formula & symmetry & system & functional & thermopower at 600 K for a doping level of 1e+18 cm⁻³ [μV/K] & thermopower at 600 K for a doping level of 1e+19 cm⁻³ [μV/K] & thermopower at 600 K for a doping level of 1e+20 cm⁻³ [μV/K] & thermopower at 600 K for a doping level of 1e+21 cm⁻³ [μV/K] \\
\hline
Ca3Al2P4 & C2/c & electrons & r2SCAN with spin–orbit coupling & -593 & -396 & -214 & -109 \\